Computed values

CaFe2TeF4 (space group R-3m)
functional: r2SCAN+U
energy change from FM to the most stable non-FM ordering: -72.7 meV per magnetic atom

monoclinic lithium iron niobium oxide LiFeNbO4 (space group Cm, #8)
functional: r2SCAN+U
energy change from FM to the most stable non-FM ordering: -34.6 meV per magnetic atom